At the HLE17 level, FeLa2LiO6 (R-3) (remark: not the ground state) shows a maximum atom-resolved spin moment of 2.684 μB. According to HISS, the (110) surface of ScSeS (P-1) (11.5 Å film) has a calculated direct gap E_g,dir of 2.691 eV.